Calculated properties

LaSnSbO6 (P312, no. 149) by r²SCAN → largest longitudinal e 0.12 C/m², largest longitudinal d 0.9 pC/N, largest shear d 1.8 pC/N, size of hydrostatic d 0.0 pC/N, largest longitudinal g 7.4 mV m/N, largest thickness coupling k2 0.0 %
GaTaO4 (Pnc2) by r²SCAN → largest longitudinal e 1.15 C/m², largest longitudinal d 8.1 pC/N, largest shear d 19.8 pC/N, size of hydrostatic d 1.0 pC/N, largest longitudinal g 35.9 mV m/N, largest thickness coupling k2 1.9 %